Calculated properties

Calculations on the (111) surface of diamond-cubic Ge in Fd-3m (9.8 Å film, hydrogen-capped) with MACE-MPA-0 (machine-learned potential) yield a surface energy relative to the bulk and H2 molecules of 0.290 J/m².
Calculations on hexagonal diamond elemental tin(10-10) surface (8.0 Å thick hydrogen-passivated film) with GGA-PBEsol yield a surface energy relative to the bulk and H2 molecules of 0.410 J/m².
With BLYP+D3, we obtain for the (11-20) surface of 2H-SiC in P63mc (4.6 Å film, hydrogen-capped) (remark: doubtful: it includes the strain energy of another functional's geometry) a surface energy relative to the bulk and H2 molecules of -0.037 J/m².
With GGA-PBE, we obtain for zinc blende Si0.5Ge0.5(110) surface (9.8 Å thick hydrogen-passivated film) a surface energy relative to the bulk and H2 molecules of 0.235 J/m².
Calculations on carbon(10-11) surface in R-3 (3.9 Å thick hydrogen-passivated film) with PET-MAD-S 1.6 (machine-learned potential) yield a surface energy relative to the bulk and H2 molecules of -1.641 J/m².
Calculations on diamond cubic elemental silicon(001) surface in Fd-3m (8.2 Å thick hydrogen-passivated film) with GGA-PBEsol yield a surface energy relative to the bulk and H2 molecules of 0.486 J/m².
With SevenNet-l3i5 (machine-learned potential), we obtain for ordered Sn0.25Ge0.75(11-20) surface in R3m (8.3 Å thick hydrogen-passivated film) a surface energy relative to the bulk and H2 molecules of 0.525 J/m².
With GGA-PBEsol, we obtain for ordered Sn0.25Si0.25Ge0.5(11-20) surface in R3m (4.1 Å thick hydrogen-passivated film) a surface energy relative to the bulk and H2 molecules of 0.253 J/m².